{"compound": "rhombohedral La₄Sc", "space_group": "R3̄m", "system": "external pressure of 0.5 GPa", "method": "r2SCAN meta-GGA", "electronic DOS in a window of about ±0.2 eV centered on the Fermi energy [states/eV per atom]": 1.489}
{"compound": "trigonal TiVS₂Se₂", "space_group": "P3̄m1", "method": "r2SCAN+D3(BJ)", "electronic DOS in a window of about ±0.2 eV centered on the Fermi energy [states/eV per atom]": 0.341, "spin polarisation in the vicinity of the Fermi level [%]": 51.43, "maximum atom-resolved spin moment [Bohr magnetons]": 1.248}
{"compound": "orthorhombic NbRuIrCo", "space_group": "Pmmm", "system": "(001) biaxial strain, ε = -0.8%", "method": "DFT (PBEsol)", "electronic DOS in a window of about ±0.2 eV centered on the Fermi energy [states/eV per atom]": 0.848, "avg. Fermi velocity v_F [10⁵ m/s]": 4.090, "ΔE vs. the undeformed cell [meV/atom]": 2.543, "average in-plane stress (σ_xx + σ_yy)/2 (tensile > 0) [GPa]": -3.725}
{"compound": "tetragonal Hf₃MoRu₂", "space_group": "P4/mmm", "method": "LAK", "electronic DOS in a window of about ±0.2 eV centered on the Fermi energy [states/eV per atom]": 0.635}
{"compound": "rhombohedral Sr₂OsGa", "space_group": "R3m", "method": "GAM", "electronic DOS in a window of about ±0.2 eV centered on the Fermi energy [states/eV per atom]": 0.866}
{"compound": "cubic TaMoW₂", "space_group": "Fm3̄m", "method": "DFT (PBEsol)", "electronic DOS in a window of about ±0.2 eV centered on the Fermi energy [states/eV per atom]": 0.408, "modulus of rigidity (Hill average) [GPa]": 124.8, "E_VRH [GPa]": 326.8, "stiffness matrix element C11 [GPa]": 480.3, "stiffness matrix element C12 [GPa]": 187.6, "stiffness matrix element C44 [GPa]": 112.2}
{"compound": "monoclinic MoAu₂", "space_group": "C2/c", "method": "SOGGA", "electronic DOS in a window of about ±0.2 eV centered on the Fermi energy [states/eV per atom]": 0.942}
{"compound": "L12 MnPt₃", "system": "(110) biaxial strain, ε = -0.8%", "method": "WC", "electronic DOS in a window of about ±0.2 eV centered on the Fermi energy [states/eV per atom]": 0.811, "avg. Fermi velocity v_F [10⁵ m/s]": 4.084, "spin polarisation in the vicinity of the Fermi level [%]": 26.10, "maximum atom-resolved spin moment [Bohr magnetons]": 3.762, "experiment": "unstrained MnPt3 (Cu3Au type, Pm-3m): ordered moment 3.6 μB (for Mn, 77 K, atomically ordered)"}